Simulation summary

[r²SCAN] V2Y3N6 in I4/mmm: ΔH_f = -1.57 eV atom⁻¹
[r²SCAN] PbCO3 (lead carbonate) in R-3c: ΔH_f = -1.46 eV atom⁻¹; vs measured: PbCO3 (orthorhombic, Pnma): formation enthalpy = -699.1 kJ/mol (298 K)
[r²SCAN] BeZrP in P6_3/mmc, spin-unpolarized: ΔH_f = -0.89 eV atom⁻¹
[GGA-PBE] Tb2O2Te (terbium oxytelluride) in I4/mmm: ΔH_f = -2.95 eV atom⁻¹
[r²SCAN] γ-calcium orthogermanate: ΔH_f = -2.80 eV atom⁻¹
[r2SCAN+rVV10] Na2PdCl6 (sodium hexachloropalladate(IV)) in Fm-3m: ΔH_f = -1.25 eV atom⁻¹
[r²SCAN] CoLaCaO4 in C2/m: ΔH_f = -2.71 eV atom⁻¹
[r2SCAN+rVV10] NbAuI6 in C2/m: ΔH_f = -0.34 eV atom⁻¹
[r2SCAN+rVV10] Bi2Yb2Li5As in I4mm: ΔH_f = -0.84 eV atom⁻¹
[GGA-PBE] SrGe2 (strontium digermanide) in P6/mmm: ΔH_f = -0.44 eV atom⁻¹
[r²SCAN] BAs (boron arsenide) in R3m: ΔH_f = -0.10 eV atom⁻¹
[r²SCAN] filled skutterudite Fe4BaP12: ΔH_f = -0.43 eV atom⁻¹
[r²SCAN] AlGeSbO6 in P42nm: ΔH_f = -2.16 eV atom⁻¹
[r²SCAN] wurtzite indium antimonide: ΔH_f = -0.24 eV atom⁻¹; vs measured: InSb (F-43m): formation enthalpy = -30.5 kJ/mol, or -0.158 eV/atom (298.15 K)
[r2SCANh] ordered Ba0.2Ca0.8S in C2/m: ΔH_f = -2.44 eV atom⁻¹
[HSEsol] kesterite-type copper zinc germanium selenide: ΔH_f = -0.50 eV atom⁻¹